Simulation summary

MgAl₂O₄ [No. 74] / vdW-DF / formation energy -3.1 eV/atom; vs experiment: MgAl2O4 (spinel, Fd-3m): formation enthalpy = -2299.3 kJ/mol (298 K)
Ba₂ZrPbO₆ [No. 123] / SevenNet-0 (machine-learned potential) (remark: without LO-TO splitting) / highest zone-center phonon frequency 677 cm-1
K₂Zn₆O₇ [No. 136], biaxial ε∥ = -0.75%, (100) plane / r2SCAN (remark: doubtful) / hole mass (harmonic mean over directions) 1.413 m_e
Sn₂Zr₂SSe₇ [No. 156] / LDA / computed band gap 0.3 eV